DFT results

Within r²SCAN, CoAu$_2$In$_2$ intermetallic (space group P3m1) is found to have a lattice constant a of 4.457 Å and a lattice constant c of 5.598 Å.
A neutral nitrogen vacancy (next to 3 Ge and 1 Si) in ZrGe$_4$SiN$_8$ (space group R3m) (28-atom cell) was studied in HSE, where its computed gap between filled and empty levels equals 0.000 eV and its largest spin moment on one atom equals 0.135 μB.
Within HSE, Ba$_2$MgGa$_7$ intermetallic (space group P$\bar{4}$m2) is found to have an elastic constant C33 of 81.21 GPa, an elastic constant C44 of 40.03 GPa and a Poisson's ratio (Hill average) of 0.225.
The (11$\bar{2}$0) surface plane of lanthanum nickel zinc oxide La$_2$NiZnO$_6$ (space group R$\bar{3}$) (11.0 Å film) was studied in r²SCAN, where its ionization potential equals 6.38 eV.
SrZrSb2O8 (space group Cmmm) was studied in r²SCAN+rVV10, where its volume equals 13.2 Å³ per atom.
Within r²SCAN, ordered Ta$_{0.25}$Nb$_{0.75}$CrB$_2$ (space group Cm) is found to have a density of states within about 0.4 eV of the Fermi level of 0.479 states/eV per atom and an energy of mixing from NbCrB2 and TaCrB2 in the Amm2 structure of -0.307 meV/atom.
Within MACE-MPA-0 (machine-learned potential), a neutral oxygen vacancy (site 6 of 8) in ordered Mg$_{0.375}$Cd$_{0.25}$Zn$_{0.375}$O (space group P3m1) (64-atom cell, from the pure elements) is found to have a formation energy of 4.27 eV.
Within r²SCAN, the strontium lanthanum aluminum germanide SrLa$_2$Al$_2$Ge$_4$ (space group Cm) is found to have a volume of 23.5 Å³ per atom.